First-principles data

crystal & space group & method & heat of formation [eV/atom] \\
\hline
tetragonal Zn3TiZr2 & P4/mmm & r²SCAN+SOC & -0.29 \\
Ba2Au4ZnGe3 & P-4m2 & r2SCAN & -0.55 \\